{"formula": "Zr6CN2", "sg": "P-31m, no. 162", "case": "(2-1-12) facet", "xc": "r2SCAN", "surface energy [J/m2]": 1.81}
{"formula": "W2Sr3O9", "sg": "C2/c, no. 15", "case": "B(i) center", "xc": "r2SCAN", "binding energy of one added B atom [eV]": -1.42, "volume that one added B atom takes up [Å³]": 13.4, "change of the cell's net moment with one B atom added [μB]": 2.98}